DFT results

Compound; Space group; Functional; Result; experiment
Pa3Te; Pm-3m; DFT (r2SCAN); total magnetic moment per atom 0.0 μB per atom; -
lanthanum aluminium oxide; Imma; DFT (r2SCAN); static ε_r 27; LaAlO3 (R-3c): static permittivity = 24.1 (single crystal, K11 and K33 about equal, at 145 GHz)
NaTl-type LiGa; -; DFT (r2SCAN); total magnetic moment per atom 0.0 μB per atom; -
Hg3 Na1; Pm-3m; DFT (r2SCAN); total magnetic moment per atom 0.0 μB per atom; -
Na2LiI5; C2/m; r2SCAN+rVV10; heat of formation -1.0 eV/atom; -
MoRhSi; Pnma; DFT (r2SCAN); total magnetic moment per atom 0.0 μB per atom; -
Zr2Be2SiB; Pmmn; DFT (r2SCAN); electron-phonon resistivity at 300 K 14 μΩ cm; -
Cs3Pb2I2Br5; I4/mmm; r2SCAN+rVV10; total magnetic moment per atom 0.0 μB per atom; -
Bi1 I1 Mo1 O7; P3; the Bethe-Salpeter equation (on r2SCAN's bands); "E_b^BSE (lowest singlet exciton) 1.076 eV; energy of the first bright exciton relative to the lowest singlet exciton 138 meV; total oscillator strength per unit volume of the lowest-energy bright exciton 0.27 per nm³; lowest bright exciton oscillator strength for optimally polarised light 0.4 per nm³; exciton singlet–triplet splitting 479.3 meV"; -
Li1 Se1 Y1; R-3m; DFT (r2SCAN); "theoretical density 4.23 g/cm^3; ΔE vs. competing phases 56 meV per atom; E_coh per atom 4.07 eV/atom; N(E_F) 0.40 per eV per atom"; -
RhGeSi2As3; P1; r2SCAN+rVV10; "wavenumber of the lowest optical phonon at the Γ point 124 cm⁻¹; highest Γ-point phonon frequency including LO–TO splitting 436 cm⁻¹"; -
Ga2 Ge1 O5; C2/m; hybrid DFT (HSE06); computed electronic band gap 3.8 eV; -
C1 Rh4 Ru2 Sc2; I4/mmm; DFT (r2SCAN); "average 700–1350 nm optical absorption per particle volume for a small spherical nanoparticle in water 4.9 μm² per μm³; average 400–700 nm optical absorption per particle volume for a small spherical nanoparticle in water 12.6 μm² per μm³"; -
LiMg3GaO5; Cm; hybrid DFT (HSE06); computed electronic band gap 5.9 eV; -
H4 K2 Pd1; I4/mmm; DFT (r2SCAN); high-frequency dielectric constant ε_∞ (r2SCAN) 2.78; -
Br2 Cl1 I1; P21/m; rev-vdW-DF2; heat of formation -0.1 eV/atom; -